Computed values

## isolated Si atom on suspended monolayer h-BN with one N monovacancy, the relaxed defect's two sides differ, and one is called the upper
RPBE-D3(0) on r2SCAN+rVV10 geometries results
remark: r2SCAN+rVV10 missed the one such barrier measured; only between two bound sites, not for getting free; leaving the opening costs more; partly strain, at r2SCAN+rVV10's lattice constant
barrier to pass through the sheet from where it lands (from above): 2.99 eV
barrier to pass through the sheet from where it lands (from below): 2.98 eV

## monoclinic HfO2 in P21/c, #14, carbon atom occupying an oxygen lattice site complexed with a zirconium atom occupying a hafnium lattice site, charge -2, on the O site with 4 Hf at 2.14 to 2.25 Å, atom: Hf with 6 O at 2.08 to 2.31 Å and 1 C at 2.10 Å, 2.1 Å from the defect
r2SCAN results
ground-state partial charge on hafnium from Bader analysis: 2.50 e
Bader charge difference Δq of Hf (defective minus pristine crystal): -0.15 e

## baddeleyite (ZrO2), oxygen–zirconium divacancy, charge -1, spin 1/2, on the O site with 3 Zr at a mean 2.09 Å, about C1 symmetry, nucleus: Zr with 7 O at 2.02 to 2.29 Å, 2.15 Å from the atom with the most spin
HSE06 results
remark: this charge is never the stable one; the isotropic part lacks core polarization
⁹¹Zr anisotropic hyperfine coupling constant b (A∥ = a + 2b): 0.82 MHz

## the aqueous cleavage of the Si-N bond of Si(NH2)2F-NHSiH3 (a cluster model of silicon nitride) by water, 1 further explicit water, in pure water, associative path
r2SCAN-D4/SMD//B3LYP-D4 results
remark: this method missed its lab check
G(reactant complex) − G(separated reactants) at 25 °C: 12.5 kJ mol⁻¹
free energy of TS1 with respect to the isolated reactants at 25 °C (Si–O formation with 2 H transfers): 55.2 kJ mol⁻¹
free-energy difference at 25 °C (first intermediate, an adduct, minus separated reactants): -34.8 kJ mol⁻¹
Gibbs free energy of the second intermediate (adduct) relative to the separated reactants at 25 °C: 25.7 kJ mol⁻¹
G(INT3, adduct) − G(separated reactants) at 25 °C: 13.2 kJ mol⁻¹
free energy of the Si–N bond-breaking transition state TS4 relative to the isolated reactants at 25 °C: 22.2 kJ mol⁻¹

## diamond (C), substitutional arsenic complexed with substitutional oxygen, charge +1, atom: O with 2 C at 1.42 Å and 1 As at 1.77 Å, part of the defect
PBEsol ΔSCF on r2SCAN geometries results
remark: such values missed their lab check
O 1s core-level binding energy shift relative to interstitial O in charge state 0: 2.19 eV

## amorphous In-Ga-Zn oxide (In:Ga:Zn = 3:1:2), O atom (bonded to 3 In; 3.33 Å from the defect) at interstitial H (charge +1; as a hydroxyl; nearest metals In at 2.6 Å, In at 2.7 Å, Ga at 2.9 Å, In at 3.0 Å and Ga at 3.1 Å)
LAK on r2SCAN geometries results
remark: such values missed their lab check; a learned potential made the glass
C_Q (e²qQ/h) of ¹⁷O: 5.70 MHz

## a-ZrO2/a-Al2O3 stack, O atom (bonded to 1 Al at 1.88 Å and 2 Zr at 2.05 to 2.14 Å; 2.8 Å from the defect's centre; 1.7 Å into the amorphous ZrO2 from the interface) at an O vacancy (charge +2; 3.1 Å into the amorphous ZrO2 from the interface) in a stack
HSE06 ΔSCF results
remark: atoms' shifts narrowly missed their lab check; one small model of the interface; includes a wider rearrangement of the stack
defect-induced shift in the O 1s binding energy of the same atom: 0.82 eV

## amorphous multicomponent oxide with In, Ga and Zn cations in a mole ratio of 2:1:3, O atom (bonded to 1 In, 1 Ga and 2 Zn; 2.80 Å from the defect) at interstitial H (charge -1; as H on metal; nearest metals Zn at 1.6 Å, Zn at 1.9 Å, Zn at 2.8 Å, Zn at 3.0 Å and In at 3.1 Å)
r2SCAN results
remark: not checked against measurements; a learned potential made the glass; the structure isn't a minimum in HSE06; usually not the lowest form at this charge; without the cell's charged background, about 0.2 eV higher per unit of positive charge; with the core hole its sign may differ
O 1s BE shift (initial state only) vs. mean O BE of the defect-free film: 0.56 eV
initial-state O 1s core-level binding energy shift relative to the same atom in the defect-free structure: -0.16 eV

## diamond cubic Si, arsenic–vacancy pair (E center), most stable geometry for each charge state
HSE06 results
V_rel (q = +1, E_F = VBM): -11.6 Å3
relaxation volume (charge state +1, electron reservoir at the CBM): -14.5 Å3
biaxial strain coefficient of the defect formation energy ((001) plane, tensile positive), lowest value over all orientations, charge state +1, Fermi energy at the valence-band edge: 43 meV/%
(dE_f/dε_∥)_max over orientations, (001) biaxial strain, tension positive, q = +1, E_F = E_VBM: 183 meV/%
strain sensitivity of the defect formation energy under [110] uniaxial tensile stress, signed minimum over orientations (q = +1, Fermi level at VBM): -21 meV/%
formation energy change per unit tensile strain under [110] uniaxial stress, highest value over orientations, q = +1, E_F at the valence band maximum: 172 meV/%

## free pair of neutral iron and mercury atoms, lowest electronic state found, classical scattering, repulsive part of the potential, vs. center-of-mass energy
scalar-relativistic ωB97M-V results
remark: not checked against measurements
MTCS at 100 eV: 4.65 Å²
MTCS at 300 eV: 2.88 Å²
MTCS at 1000 eV: 1.62 Å²
MTCS at 3000 eV: 0.901 Å²

## EtCp-covered CoSi(100) with Co/Si termination, slab cell with a surface area of 1.56 nm²
RPBE//rev-vdW-DF2 results
remark: not checked against measurements; at best metastable in rev-vdW-DF2
E_f per adsorbate at 5.1 nm⁻² (average, referenced to CH4(g) and H2(g)): 9.31 eV

## a free-standing (112) film of 6 cation layers cut from anatase (I41/amd) TiO2, with 1 HCl taken up on each face per 29 Å² cell
r2SCAN+rVV10 results
remark: not checked against measurements; sensitive to the arrangement of H
size of the vacuum-level shift from one face to the other: 0.01 eV
ionisation energy minus that of the adsorbate-free film (taken from the bulk valence band edge, mean of both sides): 0.55 eV